| Compound | Case | Method | Remark | Result |
|---|---|---|---|---|
| indium phosphide | interstitial F (F<sub>i</sub>), q = -1, without phonon-carrier scattering | r2SCAN + T-matrix and Boltzmann transport | this method missed its lab check on dopants that give free carriers; the defect's scattering is probably a little low | lattice contribution to the thermal conductivity at 300 K with 1 × 10¹⁷ defects per cm³ 64.1 W/(m·K); k<sub>L</sub> (300 K, defect conc. 1e18 cm⁻³) 63.4 W/(m·K); lattice thermal conductivity at 300 K for a defect concentration of 1 × 10¹⁹ cm⁻³ 57.3 W/(m·K); lattice thermal conductivity (LTC) with 1 × 10^20 defects/cm^3 at T = 300 K 35.1 W/(m·K); κ<sub>L</sub> at 300 K with 1 × 10²¹ defects/cm³ 15.0 W/(m·K) |
| GaMe3 adsorbed on amorphous SiO2 with 4.1 F per nm² | non-dissociative adsorption, θ = 0.69 nm⁻² | r2SCAN+rVV10 | one small patch, and a learned potential made the glass; the surface is metastable, as it has a lower form | deformation energy of the surface 0.02 eV; molecular deformation energy on adsorption 0.03 eV; interaction energy of adsorbate and substrate frozen in their adsorbed geometries -0.61 eV; nonlocal dispersion component of E<sub>ads</sub> -0.40 eV |